{"compound": "N-Si2 dangling bond near the polar GaN/Si₃N₄ interfaces", "system": "5.5 Å into the amorphous Si3N4 from interface 1, the Ga face, (0001), of GaN against Si3N4, total charge 0, reaction: N• + H2 → N-H + H", "method": "HISS", "remark": "one path at one site in one model; an end point may not be fully relaxed; more than one step, with one saddle converged; not checked against measurements", "energy of the transition state with respect to the neutral dangling bond plus free H₂ [eV]": 1.18}
{"compound": "•N≡Ga3 center near the SiO₂ interface with polar GaN surfaces", "system": "1.0 Å into the GaN from interface 2, the N face, (000-1), of GaN against SiO2, total charge 0, reaction: N• + H2 → N-H + H", "method": "r2SCAN+rVV10", "remark": "one path at one site in one model; not checked against measurements", "energy of the transition state with respect to the neutral dangling bond plus free H₂ [eV]": 0.98, "ΔE of reaction, isolated reactants to isolated products [eV]": 0.03}
{"compound": "N-Si2 dangling bond near the polar Al₀.₂₅Ga₀.₇₅N/Si₃N₄ interfaces", "system": "3.3 Å into the amorphous Si3N4 from interface 2, the N face, (000-1), of Al0.25Ga0.75N against Si3N4, total charge 0, reaction: N• + H2 → N-H + H", "method": "RPBE", "remark": "one path at one site in one model; the released atom ends up bonded, not free; more than one step, with one saddle converged; not checked against measurements", "energy of the transition state with respect to the neutral dangling bond plus free H₂ [eV]": 1.37}